Calculated properties

We ran RPBE on a cubic HoZrPt6(111) slab (space group Fm-3m) (slab: large) and found that its ΔE_O (RPBE) is 0.07 eV, its *OH adsorption energy ΔE from RPBE is -0.62 eV and its RPBE adsorption energy of O relative to that of OH is 0.70 eV.
We ran RPBE on a hexagonal Sc3Pt2In3(11-21) slab (space group P-62m) and found that its ΔE_O (RPBE) is -1.75 eV.